DFT-HSE06 run on beta-Si3N4 [P63/m], carbon atom occupying a silicon lattice site next to a titanium atom occupying a silicon lattice site (C_Si–Ti_Si), charge -1, spin 1/2, about Cs symmetry, nucleus: Ti with 5 N at 1.93 to 2.42 Å, part of the defect and with the most spin (remark: transition-metal guests' couplings missed their lab check; the orbital term is left out, and may be large) finished: ⁴⁷Ti anisotropic hyperfine coupling b (A∥ = a + 2b) = -14.4 MHz
r2SCAN+rVV10 run on initially bare monoclinic WO3(001), after adsorbing 5.5 HCl per nm², removal of one surface atom as H2O(g), 1.08 nm² cell (remark: not checked against measurements; an upper bound) finished: minimum removal energy over the sites sampled, any ligands coming from the surface = 0.93 eV
HSE06 on r2SCAN geometries run on amorphous oxide of In and Zn in the atomic ratio 1:3, O atom (bonded to 4 Zn; 3.68 Å from the defect) at interstitial H (charge +1; as a hydroxyl; nearest metals Zn at 2.4 Å, In at 2.5 Å, Zn at 2.5 Å, In at 2.6 Å and Zn at 3.0 Å) (remark: such values missed their lab check; a learned potential made the glass; the sign means little, as η is near 1) finished: ¹⁷O quadrupole coupling constant (C_Q) = -1.18 MHz
ωB97M-V//ωB97X-D3(BJ) run on pre-reactive complex for gas-phase ligand exchange between SiH2ClCH3 and Al(CH3)3 to form SiH2(CH3)2 and Al(CH3)2Cl, singlet (remark: not checked against measurements) finished: enthalpy relative to the separated reactants at 298 K = -30.4 kJ/mol
rev-vdW-DF2 run on Pd_n cluster (n = 4) adsorbed on a 1T-phase HfS2 monolayer, lowest form found, unreacted with the surface (remark: the same calculation in r2SCAN+rVV10 missed its lab check; rests on an intact structure that is metastable against reacting with the surface) finished: splitting energy into 2-atom + 2-atom adsorbed clusters = 0.07 eV
r2SCAN+rVV10 run on Pca2₁ HfO2 with Mg on 3.12% and Nb on 6.25% of the cation sites, stress-free, one quasi-random Hf29Nb2MgO64 cell (remark: not checked against measurements) finished: ε∞ (mean) = 4.82
rev-vdW-DF2 run on N2O* → NO* + N* on Ru(0001) with 1.3 1,5-cyclooctadiene molecules per nm² preadsorbed, 1.59 nm² cell, cod: 1,5-cyclooctadiene (remark: this method missed its lab check on clean surfaces' barriers; the clean surface's value is doubtful; the clean surface's cell may differ in width) finished: transition-state energy relative to that on the clean surface, both referenced to the gas phase = -0.14 eV
r2SCAN on HSE06 geometries run on low quartz (SiO2), sulfur atom occupying an oxygen lattice site next to a tin atom occupying a silicon lattice site (S_O–Sn_Si), charge +3, spin 1/2, about C1 symmetry, nucleus: S with 2 O at 1.55 Å, part of the defect and with the most spin finished: Voronoi spin population of the atom = 0.619 electrons
LAK with a full core hole on r2SCAN geometries run on amorphous In-Ga oxide (In:Ga = 2:1), O atom (neighbours In at 2.09 Å (which has 5 O), In at 2.11 Å (6 O), In at 2.28 Å (6 O), In at 2.46 Å (6 O)), defect-free, quenched sample 6, 1 eV broadening, energy scale calibrated to ZnO's measured peak (remark: such values missed their lab check; a learned potential made the glass) finished: E_onset (O K-edge, σ = 0.25 Mb) = 531.43 eV, O K-edge XAS centroid (528–548 eV) = 538.45 eV, O K-edge XANES peak energy (peak 1 of 4) = 533.1 eV, photon energy of O K-edge absorption peak 2 of 4 = 538.6 eV, photon energy at the 3rd of 4 O K-edge absorption maxima = 540.5 eV, E_peak (O K-edge XAS, peak 4 of 4) = 546.2 eV
HSE06 on r2SCAN+rVV10 geometries run on zinc blende Al0.75Sc0.25N with Be on 2.08% of the cation sites and O on 2.08% of the anion sites, stress-free, one quasi-random Al35Sc12BeN47O cell (remark: this method missed its lab check) finished: computed band gap Eg (counting any defect levels) = 4.08 eV
DFT-HSE06 run on ordered AlSb0.75As0.25 [P-43m], niobium atom occupying an aluminum lattice site (Nb_Al), an ordered alloy (remark: spin-orbit coupling matters here, and is left out; less sure for a partly filled d or f shell; a charge may not be stable) finished: (0/−) defect level above the top of the valence band = 1.39 eV, (0/−) defect level below the bottom of the conduction band = 0.04 eV
G0W0@ωB97X-D3(BJ)//ωB97X-D3(BJ) run on gaseous B(CH2Ph)Cl2, name: (benzyl)dichloroborane (remark: not checked against measurements) finished: binding energy of occupied level 17, counted from the highest, with levels of like energy grouped = 22.2 eV, binding energy of occupied level 18, counted from the highest, with levels of like energy grouped = 23.6 eV, binding energy of occupied level 19, counted from the highest, with levels of like energy grouped = 24.4 eV, binding energy of occupied level 20, counted from the highest, with levels of like energy grouped = 25.3 eV, binding energy of occupied level 21, counted from the highest, with levels of like energy grouped = 26.3 eV, binding energy of occupied level 22, counted from the highest, with levels of like energy grouped = 26.6 eV
DFT-r2SCAN run on TiSi2 [Cmcm], platinum interstitial (Pt_i) finished: QTAIM atomic charge q(Pt) = -3.29 e, local magnetic moment on Pt = 0 μB, defect relaxation volume = 27.5 Å3, minimum Pt-Si distance = 2.25 Å, minimum Pt-Ti distance = 2.79 Å
RPBE//rev-vdW-DF2 run on elementary step CH3NH2* → CH3* + NH2* on the Al-terminated D0₂₃-ZrAl3(110) slab finished: ETS − EIS, with the adsorbed reactant as initial state = 1.67 eV, transition-state energy referenced to the vapor-phase reactant = 0.99 eV
PW6B95-D3(BJ)//ωB97X-D3(BJ) run on the gas-phase protolysis Ni(EtCp)2 + CH3OH → Ni(CH3O)(EtCp) + EtCpH, EtCpH: 1-ethylcyclopentadiene (remark: the same calculation in ωB97M-V missed its lab check on transition metals' reaction enthalpies) finished: ΔrH(298 K) = 99.3 kJ/mol
G0W0@ωB97X-D3(BJ)//ωB97X-D3(BJ) run on gaseous SnHEt, name: ethylhydridotin (remark: not checked against measurements) finished: binding energy of occupied level 8, counted from the highest, with levels of like energy grouped = 20.1 eV, binding energy of occupied level 9, counted from the highest, with levels of like energy grouped = 23.9 eV